Calculated properties

formula  space group  case  theory  remark  result  measured
ZrS2(001) slab  P2_1/c  film thickness 6.2 Å  HSE06@PBE  -  CBM depth below vacuum 4.80 eV  -
alpha-Cr  -  -  PBEsol  doubtful  unit-cell parameter a 2.811 Å; density ρ 7.771 g/cm3; average nearest-neighbor distance ⟨d_NN⟩ 2.435 Å; average distance between Cr and its 8 nearest neighbours 2.435 Å  a = 2.88 Å (bulk), density 7.19 g/cm³ (bcc, 293 K)
MnP-type NiGe(001) slab  -  film thickness 8.6 Å  PBE  -  WF 4.46 eV  -
ZnLi6O4  P4_2/nmc  Zn_Li[0] (site 2 of 2), vs. pure elements, 44 atoms/cell  LDA  doubtful: it includes the strain energy of another functional's geometry  E_f 3.28 eV  -
TiMo  Pm-3m  Ti_Mo[0], 32-atom supercell  PBEsol  -  electronic density of states near the Fermi level (within about 0.4 eV) 1.445 states/eV per atom  -
TiTaAl6  Cmmm  neutral Al vacancy (site 3 of 3), 32-atom cell, from the pure elements  PET-OMAD-S (machine-learned potential)  -  E_f 2.00 eV  -
Cd3Zn2O5  R-3m  neutral Cd-on-Zn antisite, 30-atom cell  r2SCAN  -  electronic density of states near the Fermi level (within about 0.4 eV) 0.009 states/eV per atom  -
t-HfO2(101) slab  -  film thickness 11.9 Å  PBEsol  -  CBM depth below vacuum 2.78 eV  HfO2 (phase not stated): electron affinity 2.7 eV
Al3GaInAs5  Imm2  -  PBEsol  -  formation enthalpy -0.35 eV atom⁻¹  -
WSSe  R3m  2D slab, thickness of 4 layers  rSCAN  doubtful  CBM depth below vacuum 5.81 eV  -
MoTaCN  R3m  B_C, 1 in every 7 substituted  PBEsol  -  electronic density of states near the Fermi level (within about 0.4 eV) 0.354 states/eV per atom  -
AlGa2SbAs2(11-20) slab  P3m1  film thickness 4.1 Å  PBEsol  -  average nearest-neighbor distance ⟨d_NN⟩ 2.444 Å; slab thickness d between the centres of the outermost atoms 2.990 Å; min. internuclear distance 2.397 Å  -
ordered Hf0.5Ti0.5Si2(001) slab  C2/m  film thickness 21.7 Å  rev-vdW-DF2  doubtful: it includes the strain energy of another functional's geometry  surface formation energy 1.75 J m-2  -
MgAgAs-type SnNiHf  -  -  PBE  -  formation enthalpy -0.63 eV atom⁻¹  -
ThYN2  P4/mmm  -  PBEsol  -  electronic density of states near the Fermi level (within about 0.4 eV) 0.263 states/eV per atom; max. Γ phonon freq. (computed cell) 375.9 cm-1; alloy formation enthalpy from the Fm-3m parent compounds ThN and YN 21.08 meV/atom  -
ordered Sn0.5Ge0.5(100) slab  C2/m  film thickness 10.7 Å  PET-OMat-S (machine-learned potential)  -  surface formation energy 0.35 J m-2  -
MnCaSi(100) slab  P4/nmm  film thickness 3.9 Å  PBE  -  surface formation energy 1.16 J m-2  -
SnNi3(100) slab  Pmmn  film thickness 6.3 Å  LDA  doubtful: it includes the strain energy of another functional's geometry  surface formation energy 2.09 J m-2  -
2H-WTe2  -  2D slab, thickness of 4 layers  HSE06@PBE  -  CBM depth below vacuum 3.46 eV  -
BAlSb2  R3m  neutral Sb vacancy (next to 1 Al and 3 B), 28-atom cell  PBE  -  electronic density of states near the Fermi level (within about 0.4 eV) 0.217 states/eV per atom  -
AgAu2  Immm  -  PET-OMat-S (machine-learned potential)  -  volume 17.9 Å³/atom  -
ordered CdSe0.4Te0.6  Cm  Ag_Cd (site 3 of 5), 1 in every 15 substituted  r2SCAN  doubtful: the moment doesn't fit the electron count, so bands are partly filled on this k-mesh  net μ_spin per cell 0.556 μ_B; maximum atom-resolved spin moment 0.071 μ_B  -
NbAlMo  P3m1  (11-20) surface, 9.0 Å film  revPBE  doubtful: it includes the strain energy of another functional's geometry  surface formation energy 2.12 J m-2  -
wurtzite AlP  P63mc  (11-20) surface, 11.7 Å film  PBEsol+D3(BJ)  -  CBM depth below vacuum 3.99 eV  -
PtNiCu6  P4/mmm  Fe substituting for Pt, 1 in 4  PBEsol  -  electronic density of states near the Fermi level (within about 0.4 eV) 0.621 states/eV per atom; spin polarisation near the Fermi level -20.89 %; net μ_spin per cell 3.287 μ_B; maximum atom-resolved spin moment 2.829 μ_B  -
Ti3SrBa2O9  P-3m1  -  PBE  -  volume 12.7 Å³/atom  -
PbMgO2  P4mm  2D slab, thickness of 2 layers  LDA  -  energy of cleavage 0.29 J m-2  -
Sc2YN3(010) slab  C2/m  film thickness 4.9 Å  PBE  -  surface formation energy 2.50 J m-2  -
WZ AlAs(11-20) slab  -  film thickness 8.1 Å  HSE06  -  ionization potential (IP) 5.97 eV  AlAs (F-43m): ionisation energy 6 eV
WMo2  Fmmm  (010) surface, 4.4 Å film  r2SCAN  -  average nearest-neighbor distance ⟨d_NN⟩ 2.574 Å; slab thickness d between the centres of the outermost atoms 2.045 Å; min. internuclear distance 2.569 Å  -
CdSiN2(11-20) slab  R3m  film thickness 9.5 Å  LDA  -  CBM depth below vacuum 5.05 eV  -
ordered Sn0.375Si0.125Ge0.5  P-43m  Sb_Sn, 1 in every 12 substituted  r²SCAN+rVV10  doubtful: it includes the strain energy of another functional's geometry  energy of substitution 0.81 eV  -